{"formula": "Mg and Zr co-doped wurtzite Al0.75Sc0.25N (8.33% and 8.33% of cation sites, respectively)", "case": "no applied stress, one SQS realization with cell contents Al28Sc12Zr4Mg4N48", "xc": "r2SCAN+rVV10", "effective coordination number of Al": 3.9, "mean bond length of Al [Å]": 1.906, "effective coordination number of Zr": 4.0, "mean bond length of Zr [Å]": 2.060, "effective coordination number of Sc": 4.0, "mean bond length of Sc [Å]": 2.085}
{"formula": "gas-phase dissociative ionization e⁻ + AsH2Et → AsHEt + H⁺ + 2 e⁻", "xc": "CCSD(T)//ωB97X-D3(BJ)", "remark": "not checked against measurements", "thermochemical threshold energy at 0 K [eV]": 16.71}